Computed values

1. MnFePd3Ni3 in P-4m2: PBEsol density of states within about 0.2 eV of the Fermi energy 0.722 states/eV per atom, spin polarization around the Fermi energy -41.33 %, largest on-site spin moment 3.489 Bohr magnetons